Compound & Case & Theory & Remark & Result \\
\hline
two-atom system of uncharged Ge and Tl in free space & CM-frame energies, classical scattering off the repulsive wall of the lowest electronic state found & scalar-relativistic PBE0 & not checked against measurements & momentum-transfer cross section (at 100 eV) 4.87 Å²; momentum-transfer cross section (at 300 eV) 3.19 Å²; momentum-transfer cross section (at 1000 eV) 1.81 Å²; momentum-transfer cross section (at 3000 eV) 0.998 Å² \\
two-atom system of uncharged Rh and Pb in free space & CM-frame energies, classical scattering off the repulsive wall of the lowest electronic state found & scalar-relativistic LDA & not checked against measurements & momentum-transfer cross section (at 100 eV) 5.62 Å²; momentum-transfer cross section (at 300 eV) 3.71 Å²; momentum-transfer cross section (at 1000 eV) 2.14 Å²; momentum-transfer cross section (at 3000 eV) 1.20 Å² \\
two-atom system of uncharged Mo and Xe in free space & CM-frame energies, classical scattering off the repulsive wall of the lowest electronic state found & scalar-relativistic MP2 & not checked against measurements; less sure, as one determinant describes the pair poorly & momentum-transfer cross section (at 100 eV) 5.75 Å²; momentum-transfer cross section (at 300 eV) 3.61 Å²; momentum-transfer cross section (at 1000 eV) 1.96 Å²; momentum-transfer cross section (at 3000 eV) 1.05 Å² \\
two-atom system of uncharged Kr and W in free space & CM-frame energies, classical scattering off the repulsive wall of the lowest electronic state found & scalar-relativistic Hartree-Fock & not checked against measurements & momentum-transfer cross section (at 100 eV) 5.25 Å²; momentum-transfer cross section (at 300 eV) 3.27 Å²; momentum-transfer cross section (at 1000 eV) 1.80 Å²; momentum-transfer cross section (at 3000 eV) 0.997 Å² \\
an isolated pair of neutral Cl and Pb atoms & lowest electronic state found, classical scattering by the repulsive part of the potential, by centre-of-mass energy & scalar-relativistic MP2 & not checked against measurements; less sure, as one determinant describes the pair poorly & momentum-transfer cross section (at 3000 eV) 0.779 Å² \\
two-atom system of uncharged Cl and As in free space & CM-frame energies, classical scattering off the repulsive wall of the lowest electronic state found & scalar-relativistic CCSD(T) & not checked against measurements & momentum-transfer cross section (at 100 eV) 3.69 Å²; momentum-transfer cross section (at 300 eV) 2.13 Å²; momentum-transfer cross section (at 1000 eV) 1.06 Å² \\
an isolated pair of neutral Nb and Pd atoms & lowest electronic state found, classical scattering by the repulsive part of the potential, by centre-of-mass energy & scalar-relativistic r²SCAN & not checked against measurements & momentum-transfer cross section (at 100 eV) 4.57 Å²; momentum-transfer cross section (at 300 eV) 3.04 Å²; momentum-transfer cross section (at 1000 eV) 1.78 Å²; momentum-transfer cross section (at 3000 eV) 0.956 Å² \\
an isolated pair of neutral Li and Ge atoms & lowest electronic state found, classical scattering by the repulsive part of the potential, by centre-of-mass energy & scalar-relativistic PBE0 & not checked against measurements & momentum-transfer cross section (at 100 eV) 1.67 Å²; momentum-transfer cross section (at 300 eV) 0.852 Å²; momentum-transfer cross section (at 1000 eV) 0.335 Å²; momentum-transfer cross section (at 3000 eV) 0.127 Å² \\